## Na2O6OsSr (space group No. 14)
r²SCAN results
shortest Os–O bond length: 1.84 angstrom
shortest Na–O bond length: 2.33 angstrom
shortest Sr–O bond length: 2.41 angstrom